First-principles data

HSE06 hybrid DFT run on galena (lead sulfide), I atom occupying a S lattice site (IS) finished: shortest I–Pb separation, defect charge +1 = 3.21 Å, I displacement from the ideal lattice site, charge state +1 = 0.01 Å